r2SCAN meta-GGA run on spinel CoFe2O4 (Fd-3m), transition: Curie finished: magnetic energy difference E_disordered − E_ordered = 41 meV per spin, local magnetic moment ratio m_disordered/m_ordered = 101 %, pressure change ΔP induced by magnetic disorder = 0.3 GPa
r2SCAN meta-GGA run on intermetallic KHgTl (P6₃/mmc) finished: net magnetization = 0.00 μB/atom